DFT results

crystal  symmetry  system  theory  remark  result
Hg$_{3}$ZnSe$_{2}$Te$_{2}$ (0 1 0) surface  Cm  t$_{film}$ = 10.9 Å  WC  -  VBM depth below vacuum 5.05 eV
CuPt-ordered InAlP2  R3m  Zn substituting for In, 1 in 7  SevenNet-l3i5 (machine-learned potential)  -  substitution energy 0.00 eV
ZrTa$_{4}$C$_{5}$  R-3m  neutral C vacancy (site 3 of 3), supercell size: 40 atoms, reference: pure elements  DFT (r2SCAN)  -  defect formation enthalpy ΔH$_{f}$ 0.71 eV
CsAg$_{3}$S$_{2}$  C2/m  As substitutional on S (site 1 of 2), 1 out of 12  DFT (r2SCAN)  -  lattice parameter along the a axis 16.19 Å; lattice parameter b 4.304 Å; c-axis length 9.152 Å; average bond length at the dopant site (4 nearest neighbors) 2.621 Å; change in average atomic volume 0.455 %
TiMo  Pm-3m  -  DFT-LDA  -  density of states within about 0.4 eV of the Fermi energy 1.507 states/eV per atom
Ta$_{2}$AsP (0 1 0) surface  Imm2  t$_{film}$ = 5.1 Å  DFT (PBE)  -  surface energy 2.57 J/m²
Zr$_{2}$TiNbSi$_{4}$  Pm  -  DFT (PBE)  -  average volume per atom 16.5 A^3/atom
hcp Fe (10-11) surface  P6$_{3}$/mmc  t$_{film}$ = 7.5 Å  DFT (PBE)  doubtful  density of states within about 0.2 eV of the Fermi energy 1.750 states/eV per atom
Fe$_{3}$Ni$_{4}$  C2/m  -  SevenNet-0 (machine-learned potential)  -  average volume per atom 11.0 A^3/atom
TiSn$_{2}$S$_{6}$  C2/m  -  PET-OMAD-S+D3(BJ) (machine-learned potential)  -  average volume per atom 19.8 A^3/atom
wurtzite GaSb (10-10) surface  -  t$_{film}$ = 15.2 Å  DFT (PBE)  -  surface energy 0.37 J/m²
Cu  -  (111) thin film, roughly 10 Å in thickness, outermost Cu sites occupied by Pd  DFT (PBE)  -  mean nearest-neighbour distance 2.559 Å; geometric thickness (center to center of the outermost atoms) 8.680 Å; distance from a substituent to the closest unsubstituted atom of the slab 2.675 Å